DFT results

Calculations on the initial uptake of Mo(CO)6 after the inhibitor (dimethylamino)trimethylsilane (100 Pa; a layer with a one-molecule gap in each cell wherever it stays) on bare W(110) versus amorphous Si3N4 with 4.3 NH2 and 4.3 NH per nm² (P_prec = 10 Pa) with transition-state theory on r2SCAN+rVV10 (no better than guessing on published processes) (remark: this method missed its lab check on sticking probabilities; first steps on ideal surfaces, not a film's selectivity; one patch of a glass that a learned potential made; the slab has a lower form; this approach missed its lab check on selectivity; uptake on W(110) may be too high) yield a log10 of the uptake rate on W(110) over that on Si3N4 (150 °C) of 11.8, a log10 of the uptake rate on W(110) over that on Si3N4 (250 °C) of 10.3 and a log10 of the uptake rate on W(110) over that on Si3N4 (350 °C) of 9.3.

Calculations on thermal ALD of IrAl on Al/Ir-terminated IrAl(110) from IrCp(CO)2, then Al(CH3)2Cl, then H2 (doses: 10 Pa for 2 s then 100 Pa for 10 s then 100 Pa for 10 s, with 5 s purges) with a mean-field microkinetic model on RPBE//rev-vdW-DF2 (worse than guessing on published processes) (remark: this model missed its lab check; the model has no sink for the precursor's carbon, so any that stays limits growth; saturation is unsure, as dense layers rebuild the surface; no growth of IrAl, with solid C favoured; that may be false, as this functional puts deposition too far uphill) yield a net Al growth per cycle (100 °C) of 0.00 atoms/nm² and a net Ir growth per cycle (100 °C) of 0.00 atoms/nm².

Calculations on the dissociation of adsorbed acac into adsorbed CH3C(O)CHC(CH2)O and H on Rh(211) (acac: acetylacetonate) with rev-vdW-DF2 (remark: this method missed its lab check) yield an activation barrier from the adsorbed reactant of 0.56 eV.

Calculations on Si-terminated NiSi2(111) with an adlayer of SiCl (lateral cell area: 1.15 nm²) with optB88-vdW//rev-vdW-DF2 (remark: not checked against measurements; the surface itself rearranges) yield a mean formation energy per adsorbate (6.9 per nm², against SiH4(g), HCl(g) and H2(g)) of -1.14 eV and a mean formation energy per adsorbate (7.8 per nm², against SiH4(g), HCl(g) and H2(g)) of -1.11 eV.

With r²SCAN, we obtain for tetragonal (P42/nmc) HfO2 with Ca on 3.12% of the cation sites and compensating vacancies on 1.56% of the O sites (clamped to the polar phase's (001) plane at 0% biaxial strain, in its own lowest orientation, one quasi-random Hf31CaO63 cell) (remark: the same calculation in r2SCAN+rVV10 missed its lab check; the tetragonal cell has distorted in this method) an energy relative to the polar Pca21 film of 62.7 meV per formula unit.

Calculations on the reaction C4H11OSi* + H2 → SiMe3(OMe) + H* at a full inhibitor layer of methoxytrimethylsilane (bound by SiMe3(OMe) → SiC4H11O* + ½ H2; 2.6 per nm²) on pristine Mo(110) (in-plane cell area 1.54 nm², pressure of the gas 10 Pa) with transition-state theory on optB88-vdW//r2SCAN+rVV10 (remark: r2SCAN+rVV10 missed its lab check on layers' densities and losses) yield a Arrhenius activation energy of desorption of the gaseous product (250 °C) of 0.87 eV and a log10 of the rate constant of desorption of the gaseous product in s⁻¹ (250 °C) of 9.7.

With HSE06 (partly with r2SCAN force constants) + T-matrix and Boltzmann transport, we obtain for a Nb-on-Si substitution (NbSi) in 4H-SiC (4H, Si(k) site, q = +1, defect concentration 1×10²⁰ cm⁻³, free-carrier scattering neglected, directionally averaged) (remark: the same calculation in r2SCAN missed its lab check on dopants that give free carriers; the defect's scattering is probably a little low; from a small supercell, whose images affect the defect strongly) a reduction of the lattice thermal conductivity at 300 K of 62 % and an added thermal resistivity at 300 K of 3.5 m K/kW.

Calculations on the gas-phase electron-impact dissociative ionization SeOCl2 + e⁻ → O⁺ + SeCl2 + 2e⁻ with PBE0-D3(BJ)//ωB97X-D3(BJ) (remark: not checked against measurements) yield a thermochemical threshold energy at 0 K of 17.48 eV.

Calculations on the reaction Hf* + 4 F* + 2 H(Me2amd)(g) → Hf vacancy + HfF2(Me2amd)2(g) + 2 HF(g) (Me2amd = N,N'-dimethylacetamidinate) at a top Hf atom (originally bonded to 6 F) on HfF4(100) (1.52 nm² cell) with HSE06-D3(BJ)//r2SCAN+rVV10 (remark: r2SCAN+rVV10 missed its lab check on which materials etch) yield an overall reaction energy per atom removed of 3.75 eV.

Calculations on CCCC adsorbed on Al-terminated RuAl(100) with RPBE//rev-vdW-DF2 (remark: the same calculation in rev-vdW-DF2 missed its lab check) yield a formation energy (against CH4(g) and H2(g)) of 8.75 eV.

With ωB97M-V/SMD//B3LYP-D4, we obtain for Si-Cl cleavage in Si(SiH3)3-Cl by F⁻ (halogen-etched Si cluster model, aqueous) (with 4 extra explicit water molecules and 1 M etchant, via an associative route) (remark: this method missed its lab check; no saddle was found, so a constrained structure stands in for it) a Gibbs energy of the first transition state relative to the separated reactants (Si-F forms, 25 °C) of 27.1 kJ/mol and a Gibbs energy of the second transition state relative to the separated reactants (Si-Cl breaks, 25 °C) of 16.7 kJ/mol.

Calculations on a free-standing (110) film of 8 cation layers cut from monoclinic (P21/c) ZrO2 (at -3% biaxial strain, bare) with r2SCAN+rVV10 (remark: not checked against measurements) yield a mean bond length of O bound to 2 cations (at the surface) of 1.98 Å, a mean Bader charge of O bound to 2 cations (at the surface) of -1.24 e, a mean bond length of O bound to 3 cations (at the surface) of 2.09 Å and a mean Bader charge of O bound to 3 cations (at the surface) of -1.31 e.

Calculations on CH3 on clean Ru(0001) (molecular adsorption, coverage 0.99 nm⁻²) with r2SCAN+rVV10 (remark: this method missed its lab check) yield an adsorption energy (negative if bound) of -2.44 eV.

Calculations on the [Zn(C6H4O2)(OH)(H2O)]⁻ anion in water (distorted tetrahedral, singlet, ligand bound by 2 phenolic O; ligand, in any protonation state: catecholate) with ωB97M-V/SMD//B3LYP-D4 with no outer waters yield an intrinsic atomic orbital charge on Zn of 1.53 e, an intrinsic atomic orbital charge on the catecholate ligand of -1.76 e, an intrinsic atomic orbital charge on the water ligand of 0.05 e, an intrinsic atomic orbital charge on the hydroxide ligand of -0.83 e and an intrinsic atomic orbital charge on the most positive H of 0.434 e.

Calculations on ZrNiSi (zirconium nickel silicide) (space group Pnma) (r2SCAN-optimized geometry with lattice parameters b < a < c) with PBEsol + Boltzmann transport with a constant mean free path (remark: not checked against measurements) yield a transverse orbital magnetoresistance Δρ/ρ (averaged over three axes, with field times mean free path at 100 T nm) of 3.2 %, a transverse orbital magnetoresistance Δρ/ρ (averaged over three axes, with field times mean free path at 1000 T nm) of 100 %, a longitudinal orbital magnetoresistance Δρ/ρ (averaged over three axes, with field times mean free path at 100 T nm) of 1.0 % and a longitudinal orbital magnetoresistance Δρ/ρ (averaged over three axes, with field times mean free path at 1000 T nm) of 13 %.

Calculations on an O dangling bond (backed by one Si) near the interface of amorphous SiO2 on monolayer MoS2 (1.5 Å into the amorphous SiO2 from interface 1) with r2SCAN+rVV10 (remark: one site in one model; shallow levels aren't counted; a metastable neutral radical may be missing) yield a stable charge across the gap of monolayer MoS2 of -1 e.

With r²SCAN, we obtain for β-phase Ga2O3 (C2/m) at a doping level of 3.2×10²¹ cm⁻³ (Si substituting for 8.33% of the Ga atoms) (periodically repeated neutral dopants, site with 4 O neighbors, r2SCAN lattice constants of the pristine host, no SOC) (remark: not checked against measurements) a band velocity relative to the undoped band's (corrected for the array's band folding, at the Fermi surface) of 0.98, a spectral weight kept by the unfolded band (at the Fermi surface) of 95 %, a share of the band on Si (at the Fermi surface) of 1.6 % and a share of the band on the replaced atom before doping (at the Fermi surface) of 3.6 %.

Calculations on CH* on Si-terminated TaSi2(10-12) with rev-vdW-DF2 (remark: this method missed its lab check) yield a formation energy (against CH4(g) and H2(g)) of 0.72 eV.

Calculations on an isolated system of one neutral lanthanum atom and one neutral iridium atom (lowest electronic state found, unrestricted calculation) with scalar-relativistic r2SCAN yield an expectation value of S² (0.4 Å apart) of 2.02, an expectation value of S² (0.45 Å apart) of 6.01, an expectation value of S² (0.5 Å apart) of 2.01, an expectation value of S² (0.6 Å apart) of 6.01, an expectation value of S² (0.7 Å apart) of 6.02 and an expectation value of S² (0.8 Å apart) of 6.01.

Calculations on a substrate-free HfO2 film 6 cation layers thick, cut parallel to the (110) plane of the tetragonal P42/nmc crystal (indexing cell 3.6 Å × 3.6 Å × 5.2 Å, HF uptake of 2 per 26 Å² per side) with one-shot HSE06 on r2SCAN+rVV10 orbitals and geometries (remark: this method missed its lab check; it may have no barrier to the lower form; sensitive to the arrangement of H; only metastable; the k-mesh can miss a band edge) yield an ionisation energy (from the bulk band edge, mean of both faces) of 8.19 eV.

Calculations on the transition state of the gas-phase reaction HfCp2Cl2 + C6H5OH → Hf(OC6H5)CpCl2 + CpH (singlet path; second reactant: a molecular model of a phenolic hydroxyl; surface modeled: an oxidised carbon mask, or a resist) with ωB97X-D3(BJ) yield a Hf-C distance (breaking bond) of 2.63 Å, a Hf-C Mayer bond order (breaking bond) of 0.66, a H-O distance (breaking bond) of 1.24 Å, a H-O Mayer bond order (breaking bond) of 0.37, a Hf-O distance (forming bond) of 2.11 Å and a Hf-O Mayer bond order (forming bond) of 0.61.

With PBEsol on r2SCAN+rVV10 geometries, we obtain for a short-circuited NiSi2(001)/HfO2(001)/NiSi2(001) capacitor with a ferroelectric Pca2_1 film and Si-terminated electrodes (8-cation-plane slab, NiSi2 in the fluorite structure epitaxially strained to the slab, atomically abrupt contacts, no domain walls, zero of polarization at cubic fluorite) (remark: not checked against measurements; the electrode is strained by up to 6.7%; an electrode reconstructed) an out-of-plane electric field in the film (negative if it opposes the polarization) of -1.0 MV/cm.

Calculations on Ti-doped tetragonal HfO2 (P42/nmc) with 6.25% of the cation sites substituted (polar-phase (001) in-plane lattice, ε_∥ = -3%, this phase in its lowest-energy epitaxial orientation, single quasirandom Hf30Ti2O64 supercell) with r2SCAN+rVV10 (remark: not checked against measurements; the tetragonal cell is distorted, and is tetragonal only on average) yield a mean optical permittivity of 4.79.

With DD-RSH-CAM, we obtain for interstitial Si (Si(i)) in ScAl7N8 (scandium aluminum nitride) (space group Cm) (alloy with ordered site occupancies) (remark: a lower state may be missing; the guest may have taken a host atom's site; a charge may not be stable; this method missed its lab check on levels) a zero phonon line (hole capture at charge +3) of 3.01 eV, a relaxation energy (hole capture at charge +3) of 0.86 eV, a mean phonon energy (hole capture at charge +3) of 80 meV, a lower bound on the Huang Rhys factor (hole capture at charge +3) of 10.8, a classical barrier to nonradiative capture (hole capture at charge +3) of 1.33 eV and an emission peak if radiative (hole capture at charge +3) of 2.14 eV.

Calculations on a vacancy of O next to a vacancy of Ti in tetragonal SrTiO3 (space group I4/mcm) (charge -2, on the O site with 2 Ti at 1.96 Å and 4 Sr at 2.67 to 2.85 Å, atom: Sr with 12 O at 2.64 to 3.15 Å, 3.1 Å from the defect) with r2SCAN ΔSCF (remark: such values missed their lab check, which had only other elements) yield a core-level Sr 3d binding-energy shift (relative to the perfect crystal) of 0.12 eV, an initial-state part of the Sr 3d shift (relative to the perfect crystal) of 0.12 eV and a final-state (screening) part of the Sr 3d shift (relative to the perfect crystal) of 0.00 eV.

Calculations on the antipolar Pbca phase of HfO2 with Ni substituted on 3.12% of the cation sites and 1.56% of the O sites vacant for charge compensation (σ = 0, single SQS configuration, Hf31NiO63) with GGA-PBEsol (remark: not checked against measurements) yield a calculated band gap (counting any defect levels) of 1.09 eV.

With GGA-PBEsol, we obtain for cobalt at the commensurate interface between Cu(111) and the Ta-terminated (0001) surface of trigonal Ta2N (areal solute density 1/0.72 nm⁻², commensurate 13:9 surface cells, θ = 13.9°, ε(Ta2N) = -1.2%, -1.2%) (remark: the same calculation in r2SCAN missed its lab check; an idealized interface, with no sites tried inside the Ta2N; the conductor would break within itself first) a Rice-Wang change in the work of separation per solute atom (negative if embrittling) (solute on the Cu fracture surface) of 0.39 eV.

With r2SCAN+rVV10, we obtain for the removal of one surface atom as NiF2(g) on initially bare NiSi(010) surface (Pnma, shortest axis b) at an adsorbed F coverage of 7.1 nm⁻² (A = 1.13 nm² per surface cell) (remark: not checked against measurements; a rebuilt layer, which a real surface needn't reach; an upper bound; the starting surface has a lower form) a removal energy (at the easiest site found, with any ligands taken from the surface) of 6.51 eV.

With PBE0-D3(BJ)//ωB97X-D3(BJ), we obtain for the gas-phase dissociative electron attachment e⁻ + TiF4(SMe2) → TiF3(SMe2)⁻ (as loosely held pieces) + F (remark: not checked against measurements) a thermochemical threshold energy at 0 K of 4.93 eV.

Calculations on O-deficient monoclinic HfO2 (P21/c) with 3.12% of O sites vacant and uncompensated (lattice-matched to the (111) plane of the polar phase at 0% biaxial strain, in its own lowest-energy orientation, Hf32O62 supercell) with HSE06 on r2SCAN+rVV10 geometries (remark: not checked against measurements; the monoclinic phase is strongly distorted) yield a calculated band gap (counting any defect levels) of 2.12 eV.

With a collision-limit estimate on CCSD(T)//PBE0-D3(BJ) with Lindemann falloff, we obtain for the gas-phase reaction Al(N(CH3)2)(CH3)2 → Al(CH3N)(CH3)2 + CH3 (remark: not checked against measurements) a log10 of an upper bound on the rate constant in s⁻¹ (300 °C, in 100 Pa of N2) of -13.6.

With rev-vdW-DF2//r2SCAN+rVV10, we obtain for the reaction [C4H9O3P]H* + MoCl5 → [C4H9O3P]MoCl4* + HCl at a full inhibitor layer of butylphosphonic acid (bound by BuPO3H2 → PC4H10O3* + ½ H2; 5.6 per nm²), less one molecule per cell, on TiN (100), bare (slab cell with a surface area of 1.78 nm²) (remark: not checked against measurements; an unconfirmed saddle; the adsorbed precursor is ionized, so this holds only at about one per cell) an activation barrier (from the adsorbed state) of 1.36 eV.